First-principles data

Calculations on monoclinic As2Te3(201) covered by cubic YSb(100) with r2SCAN+rVV10 with HSE06 band edges (remark: this method failed a lab check: a barrier's change between two metals on one substrate) yield an n-SBH of 0.0769 eV and a p-SBH of 0.588 eV.

With r2SCAN meta-GGA, we obtain for ditungsten trinitride(13-2) (space group Cm, no. 8) an E_surf of 2.6 J m⁻².

With r2SCAN+rVV10, we obtain for P4/mmm FeNi(100) on P-31m Ta2N(10-10) a separation work of 4.19 J m⁻², a closest atomic contact across the interface of 1.88 Å and a Φ(FeNi) − Φ(Ta2N) of 0.238 eV.

Calculations on tetragonal AlInAs2(001) [zincblende (100)] on a loellingite FeAs2(101) substrate with r2SCAN+rVV10 with HSE06 band edges yield a hole barrier from AlInAs2 into FeAs2 of -0.357 eV and an electron barrier from FeAs2 into AlInAs2 of -0.283 eV.

With r2SCAN+rVV10, we obtain for B1 MgO(100) covered by hexagonal CdS(10-10) a separation work of 0.425 J m⁻², a closest atomic contact across the interface of 2.36 Å and an interface dipole potential of 1.09 eV.

Calculations on Ba2Ti6O11N2 (space group Cm, no. 8) with r2SCAN meta-GGA yield a magnetic moment per atom of 0.0 μB per atom.

With r2SCAN+rVV10, we obtain for C2/c Ta2O5(111) on R-3m BaSiF6(10-10) a separation work of 0.722 J m⁻², a closest atomic contact across the interface of 2.28 Å and an interface dipole potential of 0.793 eV.

With r2SCAN+rVV10, we obtain for 1L-InOBr/1L-WS2 an interfacial binding energy (E_b) of 12.8 meV Å⁻², an interface spacing of 3.43 Å and an interface dipole energy of -0.00475 eV.

Calculations on P63/mmc Ta2GaC(0001) on Fm-3m Xe(100), fit 3 with r2SCAN+rVV10 yield a closest atomic contact across the interface of 4.05 Å and an interface dipole potential of 0.483 eV.

Calculations on tetragonal Th2N2Te(102) on a rhombohedral GeSb2Te4(0001) substrate with r2SCAN+rVV10 with HSE06 band edges yield a hole barrier from Th2N2Te into GeSb2Te4 of 0.352 eV and an electron barrier from GeSb2Te4 into Th2N2Te of 2.17 eV.

With r2SCAN+rVV10, we obtain for tetragonal PbTiO3(100) covered by orthorhombic perovskite SrNbO3(010) (remark: this method failed a lab check: work of separation) a separation work of 3.17 J m⁻².

With r2SCAN meta-GGA, we obtain for rock salt barium monoxide(100) (space group Fm-3m, no. 225) an ionisation potential from a semi-local functional of 3.12 eV and a semilocal electron affinity χ = E_vac − E_C of 0.74 eV. Experiment gives BaO (Fm-3m) an ionisation energy of 5 eV (photoemission threshold) and an electron affinity of 1 eV.